Calculated properties

Formula & Symmetry & Case & Functional & Result \\
\hline
CaBi2TiO6 & R3 & - & hybrid DFT (HSE06) & lattice constant a 5.782 Å; lattice constant c 14.67 Å \\
InGa₃Al₃N₇ & R3m, No. 160 & - & DFT (r2SCAN) & lattice constant a 3.186 Å; lattice constant c 55.08 Å \\
In3GaAs3P & P4/mmm & - & DFT (r2SCAN) & lattice constant a 3.938 Å; lattice constant c 11.09 Å; density 6.466 g/cm³; mean distance to the nearest neighbour 2.714 Å; mean distance from Ga to its 6 nearest neighbours 2.740 Å \\
ScNiZn₄ & Pmma, No. 51 & W substituting for Sc, on 1 of 4 sublattice sites & DFT (r2SCAN) & lattice constant a 6.566 Å; lattice constant b 4.039 Å; lattice constant c 6.574 Å; mean distance from the doped site to its nearest neighbour 2.337 Å; change in volume per atom -3.138 % \\
γ-Ti₃O₅ & - & B substituting for O (site 1 of 3), on 1 of 20 sublattice sites & DFT (r2SCAN) & lattice constant a 10.08 Å; lattice constant b 5.100 Å; lattice constant c 7.200 Å; mean distance from the doped site to its 4 nearest neighbours 2.034 Å; change in volume per atom 1.394 % \\
InGaTe & - & (11-20) film, about 8 Å thick & DFT-PBEsol & lattice constant a 5.331 Å; lattice constant b 7.154 Å; mean distance to the nearest neighbour 2.814 Å; height between the outermost atoms 6.361 Å \\
K₅AuO₂Te & P4/mmm, No. 123 & - & hybrid DFT (HSE06) & lattice constant a 5.400 Å; lattice constant c 9.281 Å; density 3.388 g/cm³; mean distance to the nearest neighbour 2.566 Å; mean distance from K to its 2 nearest neighbours 2.697 Å \\
WPd₇ & I4/mmm, No. 139 & Au substituting for Pd (next to 8 Pd and 4 W), on 1 of 28 sublattice sites & DFT (r2SCAN) & lattice constant a 3.937 Å; lattice constant c 15.47 Å; mean distance from the doped site to its 12 nearest neighbours 2.752 Å; change in volume per atom 0.566 % \\
VNi₂Si₃ & P4̄m2, No. 115 & Nb substituting for vanadium, on 1 of 4 sublattice sites & DFT (r2SCAN) & lattice constant a 3.805 Å; lattice constant c 5.575 Å; mean distance from the doped site to its 4 nearest neighbours 2.413 Å; change in volume per atom 1.871 % \\
CdSbI & P2₁/m, No. 11 & - & rVV10 & lattice constant a 5.022 Å; lattice constant b 4.394 Å; lattice constant c 10.98 Å; density 5.080 g/cm³; mean distance to the nearest neighbour 2.856 Å; β of the conventional cell 103.0 ° \\
C14 TaCo₂ & P6₃/mmc, No. 194 & Sn substituting for Co (site 2 of 2), on 1 of 24 sublattice sites & DFT (r2SCAN) & lattice constant a 4.809 Å; lattice constant c 7.872 Å; mean distance from the doped site to its 6 nearest neighbours 2.517 Å; change in volume per atom 2.626 % \\
Ba6Ga5N & R-3c & Sn substituting for Ga (4-fold site), 1 in 10 & DFT (r2SCAN) & lattice constant a 7.934 Å; lattice constant c 42.26 Å; mean distance from the doped site to its 4 nearest neighbours 2.871 Å; change in volume per atom 1.405 % \\